Calculated properties

SiO2 on (001) silicon (model 3), mean line of the regular O atoms inside the amorphous SiO2 in a stack; PBEsol on HSE06 geometries (remark: one small model of the interface); standard deviation over atoms of the initial-state O 1s shift 0.16 eV
aqueous-phase scission of the gallium–arsenic bond in Ga(OH)2(H2O)-AsH2 (a molecular model for GaAs) by H2SO4, 3 further explicit waters, etchant at 1 mol/L, its parts already together, a path on which the metal first binds the new group; LC-ωPBE-D3(BJ)/SMD//B3LYP-D4 (remark: this method missed its lab check; the metal has fewer neighbors than in many solids, so may react far more easily than its film; the metal may hold too few waters; ωB97M-V's barriers on metals are below measured ones); Gibbs energy barrier at 25 °C (largest rise from the reactants or any minimum reached first, even off the path) 55.4 kJ/mol; log10 of the Eyring rate per bond in s⁻¹ (25 °C, 1 mol/L of preassociated etchant) 3.1
CH2N(ad) → HCN(ad) + H(ad) on β-Mo2N(001) (Mo/N-terminated); optB88-vdW//rev-vdW-DF2 (remark: not checked against measurements); reaction energy (each species adsorbed separately) 0.10 eV
the reaction COH* → OH* + C* on N-terminated ε-TaN(10-11); harmonic transition-state theory on rev-vdW-DF2 (remark: this method missed its lab check on barriers); log10 of the forward rate constant in s⁻¹ (200 °C) 5.6; log10 of the forward rate constant in s⁻¹ (300 °C) 6.9; log10 of the forward rate constant in s⁻¹ (400 °C) 7.8; log10 of the backward rate constant in s⁻¹ (300 °C, per site at unit coverages) -4.5
SiH3Br_ads → SiH3_ads + Br_ads on silicon-terminated TaSi2(10-12); harmonic transition-state theory on r2SCAN+rVV10//rev-vdW-DF2 (remark: the same calculation in rev-vdW-DF2 missed its lab check on barriers; it probably has a faster way to split); log10 of the forward rate constant in s⁻¹ (200 °C) 8.7; log10 of the forward rate constant in s⁻¹ (300 °C) 9.2; log10 of the forward rate constant in s⁻¹ (400 °C) 9.6; log10 of the backward rate constant in s⁻¹ (300 °C, per site at unit coverages) -2.0; log10 of the reaction probability per collision from the gas (300 °C) -3.3
Al (space group Fm-3m), interstitial B, in the lowest form on its migration path; DFT-r2SCAN (remark: the same calculation in PBEsol missed its lab check); relaxation volume 11.0 Å³
gas-phase reaction Y(EtCp)3 → Y(EtCp)2 + EtCp; PBE0-D3(BJ) (remark: not checked against measurements); bond dissociation enthalpy at 298 K 379.7 kJ/mol; reaction entropy at 298 K and 1 bar 214 J/(mol K)
an O vacancy near the interface of amorphous HfO2 on amorphous In3GaZn2O8, 0.4 Å into the amorphous HfO2 from interface 1, at a site bonded to 2 Hf + 1 In + 1 Zn; HISS (remark: one site in one model; includes a wider rearrangement of the stack; not converged with the cell's size; a lower structure may be missing; the same calculation in HSE06 missed its lab check); effective correlation energy U (charge +1) -0.88 eV